Calculated properties

AM05 run on anti-K2NiF4-type K₄OBr₂, ε_[110] = +3%, uniaxial finished: calculated band-gap energy = 1.12 eV